Within r2SCAN meta-GGA, a 2D form of GePH<sub>6</sub>F is found to have a mean distance d<sub>avg</sub> of the 3 nearest atoms from the Ge site of 1.522 Å.